ωB97M-V//r2SCAN+rVV10 with a CCSD(T) cluster correction gives the etch step (*N)2(*NH)SiH + HF(g) + H2O(g) → (*N)2(*NH)SiF + H2(g) + H2O(g) (HF replacing H, with H2O as the proton's relay) on β-Si3N4(0001) with 6.0 Si-H and 6.0 NH per nm² (1.50 nm² surface cell) (remark: not checked against measurements) a combined adsorption energy of the two reactant molecules before reaction (negative = exothermic) of -0.88 eV, an energy of the separated products relative to the separated reactants of -1.56 eV, a reaction energy before product desorption, relative to the separated reactants of -1.94 eV and a ΔE_des for both gaseous products of 0.38 eV.